First-principles data

formula & space group & system & method & workfunction [eV] \\
\hline
1T-titanium diselenide & #164 & two-dimensional (2D) nanosheet, thickness of 3 layers & rev-vdW-DF2 & 5.5 \\